Simulation summary

Calculations on N2H4 adsorbed on amorphous SiO2 with 4.1 OH per nm² (coverage 0.69 per nm², intact) with RPBE-D3//r²SCAN+rVV10 (remark: the same calculation in r2SCAN+rVV10 missed its lab check; one small patch, and a learned potential made the glass; the surface is metastable, as it has a lower form) yield a binding energy to the surface (negative if bound) of -1.07 eV.